When a substitutional Li impurity at the Ge site (LiGe) in GeSi3 (space group P-4m2, no. 115) (chemically ordered alloy) is calculated with r2SCAN, the distance from the Li atom to its nearest neighbour, Si (charge -2) is 2.35 Å and the displacement of the Li atom from the lattice site (charge -2) is 0.04 Å.